Simulation summary

wurtzite AlN with Sc on 41.7% of the cation sites, (0001) film at +2% biaxial strain, one quasi-random Al28Sc20N48 cell; HSE06 on r2SCAN+rVV10 geometries (remark: this method missed its lab check); theoretical bandgap (counting any defect levels): 3.7 eV
OH-terminated amorphous SiO2 (4.1 OH nm⁻²), reaction O-H* + HfCl4 → O-HfCl3* + HCl at a full inhibitor layer of trimethoxy(phenyl)silane (bound by SiPh(OMe)3 + H* → SiC8H11O2* + CH4O; 2.1 per nm²), less one molecule per cell,, slab cell with a surface area of 1.45 nm²; r2SCAN+rVV10 (remark: one patch of a glass that a learned potential made; the reference layer relaxed to a lower form; the slab has a lower form); r‡(H–Cl) for the reacting atoms: 1.39 Å; r‡(Hf–O) for the reacting atoms: 2.06 Å; r‡(O–H) for the reacting atoms: 1.49 Å; r‡(Hf–Cl) for the reacting atoms: 2.83 Å
amorphous In-Ga-Zn oxide (In:Ga:Zn = 1:3:6), Ga atom (neighbours O at 1.79, 1.86 and 1.86 Å; nearest metal Zn at 2.55 Å; 1.63 Å from the defect) with the most spin in its sphere at an O vacancy (charge +1; the missing O was bonded to 1 Ga and 2 Zn; nearest metals Ga at 1.6 Å, Zn at 1.7 Å, Zn at 2.6 Å, Ga at 3.0 Å and Zn at 3.7 Å); LAK on r2SCAN geometries (remark: not checked against measurements; a learned potential made the glass; the isotropic part lacks core polarization; this form is never the stable one in HSE06); isotropic hyperfine parameter for ⁶⁹Ga: 946 MHz; ⁶⁹Ga hyperfine tensor eigenvalue closest to zero: 873 MHz; ⁶⁹Ga hyperfine tensor eigenvalue of second-largest magnitude: 876 MHz; ⁶⁹Ga hyperfine principal value (largest in magnitude): 1090 MHz
Pb2ZrTiO6 (R3m), interstitial F; r2SCAN (remark: the guest may have taken a host atom's site); Bader charge of the F atom in charge state +1: -0.82 e